Calculated properties

A (110) film of PtAg3Zn4 (about 8 Å thick) was studied in PBEsol, where its cell parameter a equals 4.086 angstrom, its cell length b equals 14.24 angstrom, its mean distance to the closest neighbouring atom equals 2.646 angstrom and its thickness d from the bottommost to the topmost atom equals 6.407 angstrom. Within PBEsol, a film with its surfaces parallel to the (11-20) planes of La2Zn2Zr3 (thickness ≈ 8 Å, indices referred to the ordered cell) is found to have a cell parameter a of 7.960 angstrom, a cell length b of 8.800 angstrom, a mean distance to the closest neighbouring atom of 2.886 angstrom and a thickness d from the bottommost to the topmost atom of 5.698 angstrom. Co8Cu in I4/mmm was studied in r2SCAN, where its cell parameter a equals 7.433 angstrom and its unit-cell edge length c equals 3.545 angstrom. MoPt2 in Cmcm was studied in r2SCAN, where its cell parameter a equals 8.326 angstrom, its cell length b equals 4.829 angstrom and its unit-cell edge length c equals 4.525 angstrom.